First-principles data

Crystal, Space group, System, Theory, Result
rhombohedral Li2Mg12ScAlO16, #166, -, DFT-r2SCAN, bulk modulus K 159 GPa
LaNdRhIrO6, P21, (101) surface, DFT-r2SCAN, γ_surf 1.60 J m-2
cubic CsHg2F6, #225, -, G₀W₀@r2SCAN, band narrowing at EF from r2SCAN to G0W0 -7 %; occupied quasiparticle bandwidth from one-shot GW on r2SCAN 6.88 eV; quasiparticle residue ZF at the Fermi surface in G₀W₀ starting from r2SCAN 0.54
orthorhombic ReCoSi3, #60, -, DFT-HSE06, calculated bandgap 0.29 eV
Pb3Hf2S7, Cmc21, -, r2SCAN+rVV10, formation energy per atom -1.20 eV/atom
cubic Rh2Ge, #225, (111)-oriented surface, DFT-r2SCAN, γ_surf 1.66 J m-2
monoclinic Pt13As2S24, #12, -, DFT-r2SCAN, total magnetic moment per atom 0.00 Bohr magnetons per atom
monoclinic Tl2Zn3Te4, #15, temperature: 300, DFT-r2SCAN, "κL along the highest-κ direction at 300 K (r2SCAN, BTE) 0.55 W m⁻¹ K⁻¹; lattice contribution to the thermal conductivity at 300 K (directional average, single isotope per element, r2SCAN + BTE) 0.50 W m⁻¹ K⁻¹; four-phonon contribution to the total scattering rate of heat-carrying phonons at 300 K (BTE, r2SCAN) 22.4 %; phonon mean free path at 50% cumulative lattice thermal conductivity at 300 K (BTE, r2SCAN) 24.2 nm; κL along a at 300 K (BTE, r2SCAN) 0.48 W m⁻¹ K⁻¹; b-axis lattice thermal conductivity at 300 K from the Boltzmann transport equation with r2SCAN 0.47 W m⁻¹ K⁻¹"
SrHgO2, R-3m, -, DD-RSH-CAM with spin-orbit coupling, calculated bandgap 5.53 eV
DyAuAl, Pnma, -, DFT-r2SCAN, average volume per atom 20.6 Å³/atom
cubic Y3ScO6, #206, (111)-oriented surface, DFT-r2SCAN, ionization potential 5.73 eV
rhombohedral LaFe6Pt2TlSb24, #148, "(3-1-24)-oriented surface, treated as non-magnetic", DFT-r2SCAN, work function Φ 4.23 eV